Simulation summary

When N bound to the W vacancy in hexagonal tungsten carbide [#187] is calculated with r2SCAN (remark: not checked against measurements), the log10 of the vacancy concentration per host atom required to trap 50% of the N at 100 °C is -61.6, the log10 of the vacancy concentration per host atom required to trap 50% of the N at 400 °C is -34.7 and the log10 of the vacancy concentration per host atom required to trap 50% of the N at 800 °C is -22.2. We ran r2SCAN on N bound to the Si vacancy in hexagonal tantalum disilicide [#180] (remark: not checked against measurements) and found that its log10 of the vacancy concentration per host atom required to trap 50% of the N at 100 °C is -16.7, its log10 of the vacancy concentration per host atom required to trap 50% of the N at 400 °C is -9.6 and its log10 of the vacancy concentration per host atom required to trap 50% of the N at 800 °C is -6.2.